Computed values

LAK on r2SCAN geometries predicts that 4H-SiC (space group P6₃mc) with 0.781% of the Si atoms replaced by Te (3.8×10²⁰ cm⁻³) (neutral dopants periodically arranged on hexagonal sites (4 C neighbors, symmetry 3m), undoped lattice constants from r2SCAN, SOC omitted) (remark: not checked against measurements; another form is close in energy, and other methods may prefer it; other states lie between the host-like edges) has a calculated gap between the doped cell's filled and empty bands (at the sampled k-points) of 0.867 eV.
HSE06 on r2SCAN geometries predicts that the Fd-3m silicon host with lead impurities at 3.12% occupancy of the Si site (1.5×10²¹ cm⁻³) (periodically repeated neutral dopants, lattice constants fixed at the undoped r2SCAN values, no SOC) (remark: not checked against measurements; other states lie between the host-like edges) has a calculated gap between the doped cell's filled and empty bands (at the sampled k-points) of 0.917 eV.